YAu4Zn3 (R-3m); r2SCAN (remark: doubtful: it includes the strain energy of another functional's geometry); heat of formation -0.5 eV atom⁻¹
IrTa4 (No. 87), copper on the iridium site, 1 in every 5 substituted; OFR2; mean density of states in a window of roughly ±0.4 eV centred on E_F 0.724 states/eV per atom
Mn2MgF6(0001) surface (No. 148), thickness t = 10.1 Å; SCAN+rVV10; IP 6.5 eV
IrSc2Mg (No. 123); r2SCAN; a 3.130 Å; c-axis length 8.347 Å; D_calc 6.221 g/cm^3; mean nearest-neighbour (NN) spacing 2.858 Å; min. internuclear distance 2.768 Å
L12 Ni3Ge(311) surface, thickness t = 5.3 Å; PBEsol; E_surf 2.4 J/m2
HfCdF6(001) surface (No. 225), thickness t = 4.2 Å; r2SCAN+D3(BJ)-ATM; electron affinity (EA) 4.5 eV
In3GaTe4 (R-3m), (11-20) surface, 4.3 Å film; HSE06; electron affinity (EA) 4.5 eV
CdMg3AsSe2I (No. 1); r2SCAN (remark: doubtful); directional harmonic mean hole mass ⟨1/m_h*⟩⁻¹ 0.647 mₑ
Bi2SrO4 (No. 12), barium on the strontium site, 1 in every 4 substituted; PET-OMat-S (machine-learned potential) (remark: doubtful: it includes the strain energy of another functional's geometry); substitutional energy 0.3 eV
Hf3Se (No. 82); r2SCAN; theoretical band gap E_g 0.0 eV
Nb5Ta2(0001) surface (No. 166), thickness t = 6.6 Å; PBEsol; E_vac − E_F 3.8 eV
HfSc2MnRu2 (I4/mmm); vdW-DF2; mean density of states in a window of roughly ±0.4 eV centred on E_F 0.813 states/eV per atom; spin polarization near E_F -44.84 %; maximum site-projected spin moment 1.783 Bohr magnetons